r2SCAN meta-GGA run on CoNi3 in Imm2 finished: net moment = 1.02 μB/atom; vs observed: Co0.25Ni0.75 (alloy, Fm-3m): saturation moment per atom = 0.89 μB
DFT (PBEsol) run on tetragonal Zr5FeZn4 in P4/mmm, (110) face, 9.2 Å thick finished: net moment = 0.00 μB/atom
DFT (PBEsol) run on orthorhombic MnFePtNi9 in Amm2 finished: net moment = 0.96 μB/atom
r2SCAN meta-GGA run on monoclinic CrMnSe4 in P2/m, ultrathin sheet, 1 monolayer finished: net moment = 0.89 μB/atom
r2SCAN meta-GGA run on tetragonal MnFeCoPd in P4mm, (110) face, 5.8 Å thick finished: net moment = 2.34 μB/atom
DFT-LDA run on tetragonal CoPtCu in I4mm, (100) face, 6.7 Å thick finished: net moment = 0.67 μB/atom
DFT (PBEsol) run on Nb2MnFe2Al in Cmcm finished: net moment = 0.63 μB/atom
r2SCAN meta-GGA run on monoclinic CoPdNi3 in Cm, (010) face, 5.1 Å thick finished: net moment = 0.96 μB/atom